Computed values

Compound	Symmetry	Case	Theory	Conduction band minimum below the vacuum level [eV]
NH4At (1 1 0) surface	P-43m	15.4 Å film	DFT-HSE06	2.3
HfSn2Se6	R-3	sheet, 2 layers	r²SCAN+D3(BJ)	5.7
K2PdS2 (0 1 0) surface	Cmc2_1	11.5 Å film	DFT-HSE06	2.4
Al5As2Sb3	R3m	(11-20) surface, 8.4 Å film	DFT-r2SCAN	4.1
SbGaTe3	P2_1/m	atomically thin sheet, 1 layer	rVV10	4.8
vacancy-ordered double perovskite Cs2HfBr6	Fm-3m	(111) surface, 12.4 Å film	DFT-HSE06	2.5
PBr5 (0 0 1) surface	Pbcm	8.4 Å film	HISS+SOC	3.9
AgZnInSe3 (0 1 0) surface	Cm	4.1 Å film	DFT-HSE06	3.6